compound & space group & system & method & remark & isotropic hyperfine constant a of ⁵⁵Mn [MHz] & axial hyperfine constant b(⁵⁵Mn) (A∥ = A$_{iso}$ + 2b) [MHz] \\
\hline
rutile SnO$_{2}$ & - & point defect $\mathrm{Mn_{Sn}}$, charge +1, spin 2, about C2v symmetry, nucleus: Mn with 6 O at 1.85 to 2.05 Å, part of the defect and with the most spin & DD-PBE0 on HSE06 geometries & transition-metal guests' couplings missed their lab check; the orbital term is left out, and may be large & -101 & 4.15 \\
HfSiO$_{4}$ & No. 141 & point defect $\mathrm{Mn_{Hf}}$, charge +2, spin 5/2, about Cs symmetry, nucleus: Mn with 6 O at 1.85 to 2.07 Å, part of the defect and with the most spin & PBEsol on HSE06 geometries & transition-metal guests' couplings missed their lab check; the orbital term is left out, and may be large & -80.2 & 2.44 \\
GaN & - & $\mathrm{Sc_{Ga}}$–$\mathrm{Mn_{Ga}}$, charge -1, spin 5/2, about Cs symmetry, nucleus: Mn with 4 N at 2.06 to 2.08 Å, part of the defect and with the most spin & DD-PBE0 on HSE06 geometries & transition-metal guests' couplings missed their lab check; the orbital term is left out, and may be large & -103 & -0.42 \\